First-principles data

Within PBEsol (partly with r2SCAN force constants) + T-matrix and Boltzmann transport, the point defect Gd_Si in 4H-SiC (P6₃mc) (4H, Si(k) site, q = -1, defect concentration 1×10²⁰ cm⁻³, free-carrier scattering neglected) (remark: the same calculation in r2SCAN missed its lab check on dopants that give free carriers; the defect's scattering is probably a little low; from a small supercell, whose images affect the defect strongly) is found to have a mean inverse phonon lifetime at 2 THz from defect-induced force-constant changes alone of 0.78 ns⁻¹, a mean inverse phonon lifetime at 3 THz from defect-induced force-constant changes alone of 5.2 ns⁻¹, a mean inverse phonon lifetime at 4 THz from defect-induced force-constant changes alone of 34 ns⁻¹, a mean inverse phonon lifetime at 6 THz from defect-induced force-constant changes alone of 270 ns⁻¹, a mean inverse phonon lifetime at 8 THz from defect-induced force-constant changes alone of 110 ns⁻¹ and a mean inverse phonon lifetime at 12 THz from defect-induced force-constant changes alone of 50 ns⁻¹.